formula	space group	system	method	remark	theoretical band-gap energy [eV]	experiment
Pt4NiCd	P4/mmm	-	r2SCAN	-	0.00	-
Pb2SnTiO6	Fm-3m	-	PBEsol	-	2.57	-
FeSe	P6_3/mmc	-	HSE06	not the ground state	0.00	-
InAlAsSb	P4/mmm	-	SCAN	-	0.00	-
C4H20Cl6Ir2O6	P-1	-3% [100] uniaxial strain	HSE12	-	4.21	-
RbKMgSnTe4	P422	-	HSE06	-	1.50	-
LiLuPtGe	F-43m	using the LiLuNiGe cell parameters	HSEsol	-	1.58	-
AgKMnTe2	I-4m2	-	HSE06	-	2.49	-
Ca3SiN3	R-3	using the Sr3SiN3 cell parameters	HSE06	-	1.25	-
C2H6Hg	P2_1/c	at p = 1 GPa	r2SCAN+D3(BJ)	-	4.31	-
HfZr3O8	I-42m	(100) plane strained biaxially by -0.75%	HSE06	-	5.66	-
Ag7In	Pmmm	-	LAK	-	0.00	-
RaSrCaFeO6	F-43m	-	HSE06	-	0.00	-
Sb2CrO2S3	I4/mmm	ferromagnetic order	HSE06	-	0.00	-
SnSc2Te4	I-4m2	-	HSEsol	-	0.72	-
LiGeBiSe3	P3m1	-	GAM	-	1.24	-
Ba5MgTe5S	Cm	-	BEEF-vdW	-	1.71	-
CoRuCu10	Pm	-	HSEsol	-	0.00	-
Ba3SnHf2O9	P4/mmm	at p = 1.5 GPa	r2SCAN	-	3.48	-
HfNiGa	P-62m	+3% strain along [0001], no Poisson relaxation	PBEsol	-	0.00	-
Mn7Ga2O6	C2/m	-	vdW-DF-C09	-	0.00	-
La3Cu2	I4/mmm	-	HSE06	-	0.00	-
Ba2ScBiSn2O9	Cmmm	using the Ba2ScBiPb2O9 cell parameters	PBEsol	-	1.93	-
La4RhAg3	Pmm2	-1.5% biaxial strain in the (100) plane	HSE06	-	0.00	-
CrRh2Sn	Fm-3m	-	PBEsol+SOC	-	0.00	-
PuNi2Si2	I4/mmm	-	HSE06	-	0.00	-
Cu2GeSe3	Cmc2_1	-1.5% biaxial strain parallel to (010), zero out-of-plane strain	TASK	-	0.59	unstrained Cu2GeSe3 (monoclinic): band gap 0.78 eV
CsKCu2C4	P4/mmm	(001) plane strained biaxially by +1.5%	mBEEF	-	2.27	-
chloranil (C6Cl4O2)	-	at p = 4.5 GPa	DD-PBE0	-	2.66	-
ZrGeO4	P4/nbm	(001) plane strained biaxially by -1%	rev-vdW-DF2	-	3.67	-
Hf5P4	I4/m	-	BEEF-vdW	-	0.00	-
CdV2O6	P-31m	-	HSE06	-	2.72	-